- Zr2CdC (R-3m): PBEsol shear modulus 60 GPa, tensile modulus 154 GPa